Calculated properties

P-4m2 InGaSb2(112) [zincblende (110)] on I-42d AgAlTe2(110), fit 2; r2SCAN+rVV10; W_sep 0.94 J/m2; distance between the closest film and substrate atoms 2.66 Å; interfacial dipole -0.14 eV
D0a TaNi3(010)/cubic copper(I) iodide (110) junction; r2SCAN+rVV10 (remark: this method failed a lab check: work of separation); W_sep 1.83 J/m2
orthorhombic FeAl3Si2(001)/body-centered tetragonal indium(110) junction; r2SCAN+rVV10; W_sep 1.78 J/m2; shortest nearest-neighbor distance across the interface 2.67 Å; work function difference (film minus the substrate) 0.60 eV
hexagonal zinc(0001)/orthorhombic Cs2P3(111) junction; r2SCAN+rVV10 (remark: this method failed a lab check: work of separation); W_sep 0.49 J/m2
cobalt(0001) on a lanthanum aluminate (10−10) (rhombohedral perovskite type) substrate; r2SCAN+rVV10 (remark: this method failed a lab check: a work of adhesion's change between two substrates); W_sep 1.21 J/m2; adhesion work (no more than twice the surface energy of the metal) 1.21 J/m2; wetting angle 122 degrees
orthorhombic copper monotelluride (001)/perovskite lanthanum lutetium oxide (111) junction; r2SCAN+rVV10 (remark: this method failed a lab check: work of separation); W_sep 0.45 J/m2
cubic lead selenide (111)/hexagonal lithium phosphide (10-10) junction; r2SCAN+rVV10; W_sep 0.70 J/m2; shortest nearest-neighbor distance across the interface 2.59 Å; interfacial dipole 1.23 eV
antifluorite magnesium silicide (111)/Ruddlesden-Popper Ca3Ti2O7(100) junction; r2SCAN+rVV10; W_sep 1.27 J/m2; shortest nearest-neighbor distance across the interface 1.99 Å; interfacial dipole 1.62 eV
orthorhombic palladium diselenide (001)/cubic xenon(110) junction; r2SCAN+rVV10; W_sep 0.13 J/m2; shortest nearest-neighbor distance across the interface 3.83 Å; interfacial dipole 0.12 eV
P63/mcm Ti5Si3(0001) on Pmn21 Ag3PS4(010); r2SCAN+rVV10 (remark: this method failed a lab check: work of separation); W_sep 2.70 J/m2
rutile iridium oxide (101)/orthorhombic aluminum tetraoxycarbide (010) junction; r2SCAN+rVV10 (remark: this method failed a lab check: work of separation); W_sep 1.67 J/m2
ε-GaSe(0001)/hexagonal tungsten disulfide (0001) junction; r2SCAN+rVV10; W_sep 0.26 J/m2; shortest nearest-neighbor distance across the interface 3.50 Å; interfacial dipole -0.05 eV
A15 Nb3Te(110)/β-Ta2N(10-10) junction; r2SCAN+rVV10; W_sep 5.04 J/m2; shortest nearest-neighbor distance across the interface 2.09 Å; work function difference (film minus the substrate) -0.68 eV
orthorhombic silicon diselenide (110)/zircon-type NbBO4(110) junction; r2SCAN+rVV10; W_sep 0.13 J/m2; shortest nearest-neighbor distance across the interface 3.05 Å; interfacial dipole -0.35 eV
iron(110) on a tantalum nitride (10−11) (ε-TaN structure) substrate; r2SCAN+rVV10; W_sep 3.71 J/m2; adhesion work (no more than twice the surface energy of the metal) 3.71 J/m2; wetting angle 72 degrees; interface spacing 1.55 Å
cubic germanium(111)/chalcopyrite magnesium germanium arsenide (110) junction; r2SCAN+rVV10; W_sep 1.35 J/m2; shortest nearest-neighbor distance across the interface 2.43 Å; interfacial dipole 0.36 eV
R-3m RbTbS2(10-14) on F-43m InP(110); r2SCAN+rVV10; W_sep 0.63 J/m2; shortest nearest-neighbor distance across the interface 2.63 Å; interfacial dipole -1.35 eV
tetragonal CuMnAs(001)/orthorhombic Bi2TeO6(010) junction; r2SCAN+rVV10 (remark: this method failed a lab check: work of separation); W_sep 1.95 J/m2
fcc platinum(111)/monoclinic molybdenum dioxide (10-1) junction; r2SCAN+rVV10; W_sep 2.02 J/m2; shortest nearest-neighbor distance across the interface 2.01 Å; work function difference (film minus the substrate) 1.03 eV
ruthenium aluminide (110) on a strontium hafnate (001) (orthorhombic perovskite type) substrate; r2SCAN+rVV10 (remark: this method failed a lab check: a work of adhesion's change between two substrates); W_sep 1.47 J/m2; adhesion work (no more than twice the surface energy of the metal) 1.47 J/m2; wetting angle 117 degrees
β′-NbRu(101)/cubic zirconium nitride (100) junction; r2SCAN+rVV10; W_sep 2.80 J/m2; shortest nearest-neighbor distance across the interface 2.22 Å; work function difference (film minus the substrate) 2.35 eV
monoclinic Ta2Te3(20-1)/rhombohedral Sb2TeSe2(0001) junction; r2SCAN+rVV10 (remark: this method failed a lab check: work of separation); W_sep 0.27 J/m2
P4/nmm SnO(001) on F-43m NbRuSb(100); r2SCAN+rVV10; W_sep 1.24 J/m2; shortest nearest-neighbor distance across the interface 2.54 Å; interfacial dipole 0.32 eV
P63/mmc PdTe(10-10) on I4/mcm CuAl2(110); r2SCAN+rVV10; W_sep 1.68 J/m2; shortest nearest-neighbor distance across the interface 2.41 Å; work function difference (film minus the substrate) 0.45 eV
monoclinic strontium metaniobate (011)/wolframite indium niobate (11-1) junction; r2SCAN+rVV10; W_sep 0.81 J/m2; shortest nearest-neighbor distance across the interface 2.19 Å; interfacial dipole -1.49 eV
palmierite-type strontium orthovanadate (0001)/rhombohedral antimony telluride (0001) junction; r2SCAN+rVV10; W_sep 0.29 J/m2; shortest nearest-neighbor distance across the interface 3.37 Å; interfacial dipole -0.56 eV
matlockite-type lead fluorobromide (001)/α-GaGeTe(0001) junction; r2SCAN+rVV10; W_sep 0.18 J/m2; shortest nearest-neighbor distance across the interface 3.79 Å; interfacial dipole 0.07 eV
trigonal CaZn2As2(0001)/rhombohedral chromium germanium telluride (0001) junction; r2SCAN+rVV10; W_sep 0.64 J/m2; shortest nearest-neighbor distance across the interface 2.80 Å; interfacial dipole -0.49 eV
cubic tin telluride (100)/orthorhombic barium titanate (100) junction; r2SCAN+rVV10; W_sep 0.60 J/m2; shortest nearest-neighbor distance across the interface 2.04 Å; interfacial dipole 2.28 eV
cubic iridium(111)/hexagonal molybdenum disulfide (0001) junction; r2SCAN+rVV10 (remark: this method failed a lab check: work of separation); W_sep 1.35 J/m2
antimony(0001) on a calcium titanate (100) (orthorhombic perovskite type) substrate; r2SCAN+rVV10 (remark: this method failed a lab check: a work of adhesion's change between two substrates); W_sep 0.36 J/m2; adhesion work (no more than twice the surface energy of the metal) 0.36 J/m2
Pnma ThSe2(001) on C2/c ZrMo2O8(20-1); r2SCAN+rVV10; W_sep 0.99 J/m2; shortest nearest-neighbor distance across the interface 2.22 Å; interfacial dipole -0.57 eV